DFT results

Q: What does HSE give for Y2P2TeSe in P-1?
A: The calculated VBM–CBM gap is 0.00 eV.

Q: What does r²SCAN give for Li substituting for Au (site 6 of 7) in Pd2Au7CuSn6 in Pm (1 in 14)?
A: The ΔE_sub is -1.12 eV.

Task: estimate the r²SCAN result for ZrTa5Mo6 in Immm.
Answer: formation energy per atom -0.14 eV per atom

Task: estimate the PET-MAD-S 1.6 (machine-learned potential) result for I substituting for Te (site 1 of 2) in La8GeP3Te4 in R-3m (1/8 substitution).
Answer: ΔE_sub 0.61 eV

Task: estimate the r²SCAN result for C substituting for O (4-fold site) in MgCu2O3 in Pmmn (1 in 24).
Answer: cell length a 4.081 angstrom, b 9.289 angstrom, unit-cell edge length c 3.158 angstrom, ⟨d_NN⟩ (dopant site, 4-fold coordination) 1.952 angstrom and ΔV/V (per-atom volumes) 0.167 %

Task: estimate the r²SCAN result for a neutral native F interstitial in Rb2CaZnF6 in Fm-3m (simulation box of 40 atoms).
Answer: total spin moment per cell 1 μ_B and largest local spin magnetic moment μ_spin 0.507 μ_B

Q: What does r²SCAN give for a neutral native Te interstitial in BaFeTeO6 in P312 (simulation box of 27 atoms)?
A: The largest displacement magnitude among host-lattice atoms is 0.418 angstrom.

Task: estimate the LDA result for the SrAuCuGe2(100) surface in I-4m2 (10.9 Å slab).
Answer: work function φ 3.84 eV

Task: estimate the HSE result for the SrSnS2(001) surface in P21/m (11.8 Å slab).
Answer: calculated direct gap E_g,dir 0.904 eV

Task: estimate the PET-MAD-S 1.6 (machine-learned potential) result for a neutral Pb antisite on the Se site (site 2 of 2) in Pb7Se4Te3 in Immm (28-atom supercell, referenced to the pure elements).
Answer: ΔE_f 2.43 eV

Task: estimate the AM05 result for Sc3Se in Cmcm.
Answer: DOS within ~0.4 eV of E_F 1.079 states/eV per atom

Q: What does HSE give for a (100) thin film of Hf5In2 (~13 Å thick ({211} of the parent cubic lattice), outermost Hf replaced by Zr)?
A: The DOS within ~0.2 eV of E_F is 0.806 states/eV per atom.

Task: estimate the r²SCAN result for the La4Ag2O(001) surface in I4/mmm (15.1 Å slab).
Answer: mean NN distance 2.693 angstrom, film thickness (nucleus to nucleus) 12.60 angstrom and minimum nearest-neighbour distance 2.423 angstrom

Task: estimate the r²SCAN result for Sn substituting for Ga (4-fold site) in Ga4VO8 in C2/m (1/8 substitution).
Answer: ΔE_sub 2.46 eV

Task: estimate the GGA-PBEsol result for ScCuOS in P4/nmm.
Answer: elastic tensor component C13 69.77 GPa, elastic tensor component C33 148.7 GPa, elastic tensor component C44 14.56 GPa, Hill-averaged Poisson ratio 0.357, v_L (polycrystal) 5.655 km s⁻¹ and aggregate shear-wave velocity V_S 2.663 km s⁻¹

Q: What does HSE give for neutral interstitial B in Ir7Si in Fm-3m (simulation box of 32 atoms)?
A: The DOS within ~0.4 eV of E_F is 0.495 states/eV per atom.

Task: estimate the LDA result for a (11-20) thin film of BaAuGa2 (thickness ≈ 9 Å, indices referred to the ordered cell, In substituted for the outermost Ga).
Answer: calculated VBM–CBM gap 0.00 eV

Task: estimate the PET-OMAD-S (machine-learned potential) result for the Zr3IrRh2Zn3(10-10) surface in P-62m (12.6 Å slab).
Answer: γ_surf 1.91 J/m2

Q: What does LDA give for the NbIr8(110) surface in I4/mmm (11.6 Å slab)?
A: The work function φ is 5.24 eV.

Task: estimate the r2SCAN+D3(BJ) result for In2Ga3As4Sb in F222.
Answer: calculated gap between the highest occupied and lowest unoccupied levels 0.106 eV

Task: estimate the GGA-PBEsol result for Zn4Te3S in P-43m (remark: doubtful).
Answer: average ε_∞ 8.542 and mean long-wavelength refractive index 2.923

Task: estimate the r²SCAN result for the hexagonal Na3P(10-10) surface (4.3 Å slab).
Answer: valence band maximum below the vacuum level 2.22 eV

Q: What does r2SCAN+rVV10 give for the LiO3(100) surface in Imm2 (6.8 Å slab)?
A: The DOS within ~0.2 eV of E_F is 0.386 states/eV per atom.

Task: estimate the r2SCAN+rVV10 result for HfTiTa2Se8 in P-1.
Answer: DOS within ~0.4 eV of E_F 0.422 states/eV per atom and ΔH_mix relative to TiTaSe4 (C2/m) and HfTaSe4 (C2/m) 2.167 meV/atom

Q: What does HSE give for the GeSi2(001) surface in Pmna (hydrogen-terminated film, 5.5 Å thick)?
A: The calculated VBM–CBM gap is 2.65 eV.

Task: estimate the GGA-PBEsol result for Cd3PbSnSe2Te3 in C2.
Answer: formation energy per atom -0.35 eV per atom

Task: estimate the r²SCAN result for Pb substituting for Na (4-fold site) in Na2Ga2O2SSe in Pm (1/8 substitution).
Answer: total spin moment per cell 1 μ_B

Q: What does r2SCAN-L give for a neutral Ge antisite on the Ni site (site 2 of 3) in Ru3Pd2Ni3Ge8 in Pm (simulation box of 32 atoms)?
A: The DOS within ~0.4 eV of E_F is 0.383 states/eV per atom.

Task: estimate the HSE result for ScPtIn2 in I4/mmm (remark: doubtful).
Answer: DOS within ~0.2 eV of E_F 0.409 states/eV per atom

Task: estimate the r²SCAN result for a neutral Ge monovacancy (site 9 of 9) in Sn6Ge9Si in Cm (simulation box of 32 atoms) (remark: doubtful: a label or description may not fit the structure that was computed).
Answer: mean radial shift ⟨Δr⟩ of the defect's first neighbours (negative if inward) -0.513 angstrom

Task: estimate the HSE result for the Mo3Co3Al2(10-10) surface in R32 (10.0 Å slab) (remark: doubtful: it includes the strain energy of another functional's geometry).
Answer: γ_surf 2.40 J/m2

Task: estimate the r²SCAN result for the (001) surface of Pd3Ag2S in P4132 (3.6 Å film).
Answer: γ_surf 1.09 J/m2